[DFT-r2SCAN] non-crystalline InGaZnO4, O atom (bonded to 2 In and 1 Ga; 3.07 Å from the defect) at an O vacancy (charge +2; the missing O was bonded to 2 In, 1 Ga and 1 Zn; nearest metals Zn at 2.5 Å, In at 2.5 Å, Ga at 2.7 Å, In at 2.8 Å and Zn at 3.1 Å) (remark: not checked against measurements; a learned potential made the glass; without the cell's charged background, about 0.2 eV higher per unit of positive charge; with the core hole its sign may differ): initial-state O 1s binding-energy shift (relative to its element's mean in the defect-free film) = 0.09 eV, initial-state O 1s binding-energy shift (relative to the same atom without the defect) = 0.19 eV
[optB86b-vdW] intermediate structure of antiparallel bilayer SnSe2 halfway between its AbC-AcB and AbC-BaC states, P = 8 GPa along the layer normal, ABC notation starting at the bottom, uppercase for anion sites (remark: not checked against measurements; sensitive to the choice of valence shells): energy (enthalpy) relative to AbC AcB stacking = 100.03 meV per unit cell, interlayer spacing between the facing atomic planes = 2.308 Å
[RPBE on rescaled PBEsol geometries] Mo [Im-3m, No. 229], surface step with line direction [010] on the (100) plane, unreconstructed, monatomic step, from vicinal (301), terrace width 4.7 Å (remark: such dipoles came out smaller than the few measured ones): step dipole moment per period (positive if it lowers the work function) = -0.015 D
[r²SCAN-D4//PBE0-D3(BJ)] gas-phase reaction S(NEt2)2 → S(NHEt)(NEt2) + C2H4 (remark: not checked against measurements): reaction enthalpy at 298 K = 81.7 kJ/mol
[DFT-r2SCAN] amorphous indium-gallium oxide (3:1 In:Ga), In atom (bonded to 5 O; 3.56 Å from the defect) at an O vacancy holding one H (charge -1; as H on metal; the missing O was bonded to 3 In and 1 Ga; nearest metals In at 2.0 Å, Ga at 2.1 Å, In at 2.5 Å, In at 3.3 Å and In at 3.6 Å) (remark: not checked against measurements; a learned potential made the glass; it may ionize in a larger cell; metals trap two of the electrons, and in HSE06 such forms are almost never as stable as charge +1; includes a lasting rearrangement of the glass; without the cell's charged background, about 0.2 eV higher per unit of positive charge; with the core hole its sign may differ): initial-state In 1s binding-energy shift (relative to its element's mean in the defect-free film) = 0.28 eV, initial-state In 1s binding-energy shift (relative to the same atom without the defect) = 0.20 eV
[transition-state theory on HSE06-D3(BJ)//r²SCAN+rVV10] model SiOCH: methylated a-SiO2, 2.8 Si-CH3 nm⁻², 1.4 OH nm⁻², reaction MoF6 → MoF5* + F* (opening one of the surface's Si-O bonds), 1.45 nm² supercell, gas pressure 10 Pa (remark: r2SCAN+rVV10 missed its lab check on sticking probabilities; one patch of a glass that a learned potential made; the product can fall back, so it assumes a further step that takes 1 s; the slab may have a lower form; with estimated vibrations): log10 of the net rate per site in s⁻¹, ignoring competing reactions (150 °C) = -8.2, log10 of the net rate per site in s⁻¹, ignoring competing reactions (250 °C) = -7.1, log10 of the net rate per site in s⁻¹, ignoring competing reactions (350 °C) = -7.9, log10 of the net rate per site in s⁻¹, ignoring competing reactions (450 °C) = -8.7
[transition-state theory on ωB97M-V//PBE0-D3(BJ)] gas-phase reaction MoH(NMe2)3 → Mo(NMe2)2 + HNMe2 (remark: not checked against measurements; the saddle lies below the separated products; a ground state's spin is unsure; the products need a change of spin): log10 of the high-pressure rate constant in s⁻¹ (200 °C) = -6.1, log10 of the high-pressure rate constant in s⁻¹ (300 °C) = -2.8, log10 of the high-pressure rate constant in s⁻¹ (400 °C) = -0.5
[optB88-vdW//r²SCAN+rVV10] a-Si3N4 with 4.3 NH2/nm² and 4.3 NH/nm², reaction [C2H3O2]* + RuCpEt(CO)2 → [C2H3O2]Ru(C5H5)Et(CO)* + CO (RuCpEt(CO)2 = dicarbonyl(cyclopentadienyl)(ethyl)ruthenium) at a full inhibitor layer of acetic acid (bound by AcOH + NH2* → C2H3O2* + NH3; 4.3 per nm²), 1.16 nm² supercell (remark: not checked against measurements; from a constrained structure, not a true saddle; its edge-sharing tetrahedra may be unusually reactive; one patch of a glass that a learned potential made; the slab has a lower form): transition-state energy (relative to the separated reactants) = 1.14 eV, activation barrier (from the adsorbed state) = 2.18 eV
[r²SCAN-D4//ωB97X-D3(BJ)] GeH3–GeH3 bond cleavage in gas-phase Ge2H6 (remark: not checked against measurements): bond dissociation energy at 0 K = 2.83 eV
[r²SCAN-D4//ωB97X-D3(BJ)] the gas-phase dissociative electron attachment e⁻ + SiF(OMe)2 → SiF(OMe) + OCH3⁻ (remark: not checked against measurements): thermochemical threshold energy at 0 K = 1.50 eV
[ωB97M-V//ωB97X-D3(BJ)] gas-phase oxidative addition CoCp(CO) + CH3CH2I → Co(C2H5)CpI(CO): Eckart tunneling factor at the highest transition state (100 °C, triplet path) = 1.1, Eckart tunneling factor at the highest transition state (200 °C, triplet path) = 1.1, Eckart tunneling factor at the highest transition state (300 °C, triplet path) = 1, Eckart tunneling factor at the highest transition state (400 °C, triplet path) = 1
[PBEsol ΔSCF on r²SCAN+rVV10 geometries] amorphous Al2O3 with 7.2 OH per nm², surface O atom (bonded to 3 Al; accepting an H bond from O; 2.9 Å below the adsorbate-free surface's top heavy atom) beside intact adsorbed SiCl4, coverage 0.90 per nm² (remark: its lab check passed, but had no case like this; one small patch, and a learned potential made the glass; the surface is metastable, as it has a lower form; a bond of the surface opens): core-level O 1s binding energy (from the vacuum level of the adsorbate-free surface, calibrated to one measured line) = 535.98 eV, core-level O 1s binding-energy shift (relative to the substrate's own line) = -0.06 eV